Calculated properties

| Formula | Symmetry | System | Functional | Remark | Result |
|---|---|---|---|---|---|
| an extra Mo atom in amorphous ZrB2 | - | relaxed from the largest voids, mean over sites | PBEsol on r²SCAN geometries | not checked against measurements; a learned potential made the glass | insertion energy relative to bulk Mo 0.17 eV |
| one Na atom on free-standing graphene with a six-atom hole (one ring) whose 6 rim atoms each carry one H | - | - | rev-vdW-DF2 on r²SCAN+rVV10 geometries | the same calculation in r2SCAN+rVV10 missed its lab check | E<sub>b</sub> at the lowest-energy site, relative to the free atom (positive = bound) 0.63 eV; saddle-point energy for permeation relative to the free atom 0.38 eV; energy relative to an adatom on the pristine sheet at its deepest site 0.08 eV; saddle-point energy for permeation through the sheet, relative to an adatom on the pristine sheet 1.09 eV |
| reaction Ir(cod)(Cp)* → Ir(Cp)* + cod* on Ir(211) | - | cod: 1,5-cyclooctadiene | optB88-vdW//rev-vdW-DF2 | the same calculation in rev-vdW-DF2 missed its lab check; a lower path, on which other bonds change too, may exist; only an estimate, as no saddle converged | E<sub>TS</sub> − E<sub>IS</sub>, with the adsorbed reactant as initial state 3.89 eV; apparent activation energy relative to the gas-phase reactant 1.65 eV |
| isolated neutral Ga–Sb atom pair | - | lowest electronic state found, the interaction energy over the bare nuclei's repulsion | scalar-relativistic r²SCAN | not checked against measurements | screening function φ(2.2 Å) -0.000110; screening function φ(2.4 Å) -0.000177 |
| ruthenium aluminide (RuAl) | Pm-3m, cubic | free-standing (110) slab, 0.63 nm thick,, 3 atomic layers, with 7.9 Cl atoms/nm² adsorbed in an ordered layer on the top face, 300 K, current along [1-10] | DFT-r2SCAN | not checked against measurements; magnetic here, unlike the bulk, perhaps spuriously; functionals differ widely on its moments; the adsorbed atoms are so close that they probably repel and overlap | ballistic conductance per unit width 3.58 G₀/nm; ballistic Landauer conductance per cross-sectional area G/A 0.438 ×10¹⁵ S/m²; specific ballistic conductance (G/A) divided by its bulk value 0.322; σ/σ<sub>bulk</sub> in the constant relaxation time approximation with τ = τ<sub>bulk</sub> 0.257; majority-spin ballistic conductance fraction G<sub>maj</sub>/(G<sub>maj</sub> + G<sub>min</sub>) 49 %; ballistic conductance normalized to the clean-film value in the same crystallographic direction 0.511 |
| amorphous In-Zn-O with In:Zn = 1:5 | - | O atom (neighbours Zn at 1.94 Å (which has 4 O), Zn at 1.95 Å (4 O), Zn at 2.01 Å (4 O), Zn at 2.03 Å (4 O); 2.41 Å from the defect) at interstitial H (charge 0; as H on metal; nearest metals Zn at 1.7 Å, Zn at 1.7 Å, Zn at 2.5 Å, Zn at 2.9 Å and Zn at 3.0 Å) | HSE06 on r²SCAN geometries | a learned potential made the glass; the structure isn't a minimum in HSE06; this form is never the stable one in HSE06 | s contribution to the local spin moment in the PAW sphere 0.004 electrons; p-orbital spin population in the atom's PAW sphere 0.095 electrons |
| HZO (HfZrO<sub>4</sub>) | Pc, monoclinic | C<sub>O</sub>–N<sub>O</sub> pair, an ordered alloy, in its lowest form at each charge | DFT-HSE06 | the supercell may bias an open shell's anisotropy; not checked against measurements | ΔE^f (q = 0, hydrostatic, ΔV/V<sub>0</sub> = -1.5%) 70 meV; ΔE^f (q = 0, hydrostatic, ΔV/V<sub>0</sub> = +1.5%) -72 meV; strain-induced shift in formation energy under -2% in-plane biaxial strain on (001), charge state q = 0 642 meV; strain-induced shift in formation energy under +2% in-plane biaxial strain on (001), charge state q = 0 -603 meV; formation energy relative to the unstrained crystal at -1% strain under [100] uniaxial stress, defect charge 0 122 meV; formation energy relative to the unstrained crystal at +1% strain under [100] uniaxial stress, defect charge 0 -122 meV |
| gaseous WHCl2 | - | name: dichlorohydridotungsten | ωB97M-V without VV10//ωB97X-D3(BJ) | - | dipole moment 0.37 D |
| amorphous In-Ga-Zn oxide (In:Ga:Zn = 2:1:1) | - | O atom (neighbours Ga at 1.88 Å (which has 4 O), Ga at 2.02 Å (5 O), In at 2.15 Å (6 O), In at 2.40 Å (6 O); 2.6 Å from the defect) at an O vacancy (charge +2; the missing O was bonded to 2 Ga and 1 Zn; nearest metals Zn at 2.0 Å, Ga at 2.2 Å, Ga at 2.3 Å, Ga at 2.5 Å and Ga at 3.3 Å) | DFT-r2SCAN | not checked against measurements; a learned potential made the glass; without the cell's charged background, about 0.2 eV higher per unit of positive charge; with the core hole its sign may differ | initial-state O 1s core-level binding energy shift relative to the O average in the defect-free film 0.59 eV; ΔE<sub>B</sub>(O 1s, initial state) with respect to the same site in the defect-free cell 0.86 eV |
| gaseous Rh(acac)(chd) | - | name: (acetylacetonato)(1,3-cyclohexadiene)rhodium | ωB97M-V//ωB97X-D3(BJ) | - | contribution of rhodium 4d atomic orbitals to the molecular orbital holding the excess electron in the relaxed anion 45 %; contribution of carbon 2p atomic orbitals to the molecular orbital holding the excess electron in the relaxed anion 43 %; contribution from outside the free atoms' occupied shells to the extra electron's orbital in the optimised anion 4 %; root-mean-square (RMS) radius of the orbital occupied by the extra electron in the geometry-optimized anion 2.0 Å |
| pristine C54 TiSi<sub>2</sub>(001) | - | N atom (bonded to 3 Si) of intact adsorbed trisilylamine, coverage 0.64 per nm² | r²SCAN ΔSCF on r²SCAN+rVV10 geometries | not checked against measurements; the thin slab distorts; the surface is metastable, as it has a lower form; at best metastable, as a reacted form is lower; a bond of the surface opens | N 1s CLS relative to N coordinated to 3 Si in an isolated SiH<sub>3</sub>(NSi<sub>2</sub>H<sub>6</sub>) molecule, with the pre-adsorption surface work function added -2.17 eV; initial-state component of the N 1s XPS chemical shift with respect to N coordinated by 3 Si in gaseous SiH<sub>3</sub>(NSi<sub>2</sub>H<sub>6</sub>), after addition of the adsorbate-free substrate's work function 0.10 eV; screening contribution to the N 1s binding energy shift with respect to N bound to 3 Si in gaseous SiH<sub>3</sub>(NSi<sub>2</sub>H<sub>6</sub>), with the work function of the adsorbate-free surface added -2.27 eV |
| a-Si<sub>3</sub>N<sub>4</sub> with 4.3 NH<sub>2</sub>/nm² and 4.3 NH/nm² | - | reaction [C5H7O2]* + MoO2Cl2 → Cl* + [C5H7O2]MoO2Cl at a full inhibitor layer of acetylacetone (enol) (bound by Hacac + NH2* → C5H7O2* + NH3; 3.4 per nm²), 1.16 nm² cell, gas at 10 Pa | transition-state theory on r²SCAN+rVV10 | not checked against measurements; a higher saddle may lie on the way; its edge-sharing tetrahedra may be unusually reactive; one patch of a glass that a learned potential made; the slab has a lower form; with estimated vibrations | Arrhenius activation energy of the reaction from the adsorbed state at 400 °C 3.52 eV; log10(ν / s⁻¹) of the reaction out of the adsorbed state at 400 °C 13.2; common logarithm of the forward reaction rate coefficient (per second, from the adsorbed state) at 400 °C -13.1; base-10 logarithm of the reverse rate coefficient in s⁻¹ at 400 °C -4.8; log10 of the reaction probability at 400 °C -23.9 |
| dissociation of SiH<sub>2</sub>OCH(CH<sub>2</sub>N(CH<sub>3</sub>)<sub>2</sub>)(CH<sub>3</sub>)* into SiHOCH(CH<sub>2</sub>N(CH<sub>3</sub>)<sub>2</sub>)(CH<sub>3</sub>)* and H* on Si-terminated NiSi<sub>2</sub>(111) | - | - | harmonic transition-state theory on r²SCAN+rVV10//rev-vdW-DF2 | the same calculation in rev-vdW-DF2 missed its lab check on barriers | log10 k<sub>fwd</sub> (s⁻¹) at 200 °C 2.6; log10 k<sub>fwd</sub> (s⁻¹) at 300 °C 4.5; log10 k<sub>fwd</sub> (s⁻¹) at 400 °C 5.8; log10 of the backward rate constant in site⁻¹ s⁻¹ at 300 °C and unit coverages 6.2 |
| MoSi<sub>2</sub> (C11b) (211) twin boundary with P on Si sites | - | substituting for Si 2.0 Å from the boundary plane, one solute atom per 0.85 nm² | DFT-r2SCAN | not checked against measurements | solute segregation energy, referenced to a substitutional site in bulk MoSi<sub>2</sub> (negative values favour segregation) -0.02 eV |
| gas-phase reaction SiH3CH3 → SiH2CH3 + H | - | - | ωB97M-V//PBE0-D3(BJ) in PySCF | not checked against measurements | ΔH<sub>r</sub>(T = 298 K) 390.8 kJ/mol |
| gaseous B(NH2)2 | - | name: diamidoboron | binary-encounter-Bethe (BEB) theory on Hartree-Fock orbitals with an ωB97M-V threshold | not checked against measurements | Maxwell-averaged electron ionisation rate coefficient ⟨σv⟩ at T<sub>e</sub> = 2 eV 4.2e-16 m³/s; Maxwell-averaged electron ionisation rate coefficient ⟨σv⟩ at T<sub>e</sub> = 3 eV 2.4e-15 m³/s; Maxwell-averaged electron ionisation rate coefficient ⟨σv⟩ at T<sub>e</sub> = 5 eV 1.2e-14 m³/s; Maxwell-averaged electron ionisation rate coefficient ⟨σv⟩ at T<sub>e</sub> = 10 eV 5.3e-14 m³/s |